Q: What does r2SCAN give for Sc2Pd9Sb in P4/mmm?
A: The lightness (L*) is 80, the a* is 0.00, the yellowness (b*) is -6 and the C* value in CIELAB color space is 6.

Task: estimate the r2SCAN result for CaY₂Ir₂ in P4/mbm.
Answer: lightness (L*) 76, a* 6, yellowness (b*) 1 and C* value in CIELAB color space 6

Task: estimate the r2SCAN result for ScMg₂ZrAg₂Au₂ in P4̄m2.
Answer: lightness (L*) 75, a* 1, yellowness (b*) 8 and C* value in CIELAB color space 8

Task: estimate the r2SCAN result for Pt2NiSi in Fmmm.
Answer: lightness (L*) 80, a* 1, yellowness (b*) 3 and C* value in CIELAB color space 3